Simulation summary

We ran PET-OMat-S+D3(BJ) (machine-learned potential) on a neutral N monovacancy (site 3 of 4) in ordered In₀.₇₅Ga₀.₂₅N (P3m1, #156) (32-atom cell, chemical potentials of the pure elements) and found that its formation enthalpy is 2.0 eV.
We ran r²SCAN on neutral H at an interstitial site in D022 VNi₃ (36-atom cell, Ni-rich growth conditions) and found that its formation enthalpy is 0.2 eV.
When a neutral Ga monovacancy in zinc-blende GaP (32-atom cell, Ga-rich growth conditions) is calculated with PBEsol, the formation enthalpy is 4.4 eV.
When the neutral N self-interstitial in ordered Ge₀.₅Si₂.₅N₄ (R3̄m, #166) (28-atom cell, chemical potentials of the pure elements) is calculated with PBE+D3 (remark: doubtful: it includes the strain energy of another functional's geometry), the formation enthalpy is 5.5 eV.
We ran RPBE on a neutral P monovacancy (site 5 of 5) in In₂Ga₄P₅As (Pm, #6) (24-atom cell, chemical potentials of the pure elements) (remark: doubtful: it includes the strain energy of another functional's geometry) and found that its formation enthalpy is 2.0 eV.
We ran PBE on a neutral Ti monovacancy in Ti₃Se₄ (P6₃/m, #176) (28-atom cell, Ti-rich growth conditions) and found that its formation enthalpy is 2.4 eV.
When a neutral S monovacancy (4-fold site) in Chevrel-phase BaMo₆S₈ (30-atom cell, chemical potentials of the pure elements) is calculated with PBEsol, the formation enthalpy is 3.7 eV.
When a neutral Sr-on-Sn antisite defect in SrSnO₃ (Imma, #74) (30-atom cell, chemical potentials of the pure elements) is calculated with SevenNet-0 (machine-learned potential), the formation enthalpy is 2.3 eV.
When a neutral Se monovacancy (site 3 of 5) in ordered CdSe₀.₆₂₅Te₀.₃₇₅ (Cm, #8) (32-atom cell, chemical potentials of the pure elements) is calculated with r²SCAN (remark: doubtful: it includes the strain energy of another functional's geometry), the formation enthalpy is 2.8 eV.
When a neutral Al monovacancy (next to 3 As and 1 P) in Al₃AsP₂ (P3m1, #156) (24-atom cell, chemical potentials of the pure elements) is calculated with LDA (remark: doubtful: it includes the strain energy of another functional's geometry), the formation enthalpy is 4.2 eV.
We ran PBEsol on a neutral Ag monovacancy (6-fold site) in BaAg₅ (P6/mmm, #191) (36-atom cell, Ag-rich growth conditions) and found that its formation enthalpy is 0.5 eV.
When a neutral C monovacancy in CrMo₃C₂N₂ (P6̄m2, #187) (32-atom cell, chemical potentials of the pure elements) is calculated with PET-OMat-S (machine-learned potential), the formation enthalpy is 1.5 eV.
When neutral H at an interstitial site in cuprite Cu₂O (24-atom cell, O-rich growth conditions) is calculated with MACE-MPA-0 (machine-learned potential), the formation enthalpy is 0.8 eV.
We ran PET-OMat-S (machine-learned potential) on a neutral Cu-on-Al antisite defect (site 2 of 4) in CuAl₇ (C2/m, #12) (24-atom cell, Al-rich growth conditions) and found that its formation enthalpy is 0.1 eV.
When a neutral O monovacancy (site 1 of 4) in HfSn₂SiO₈ (Cmm2, #35) (24-atom cell, chemical potentials of the pure elements) is calculated with PBE, the formation enthalpy is 3.7 eV.
When a neutral Ti vacancy (site 2 of 2) in ZrTiN2 (C2/m) (24-atom cell, from the pure elements) is calculated with MACE-MPA-0 (machine-learned potential), the formation enthalpy is 3.0 eV.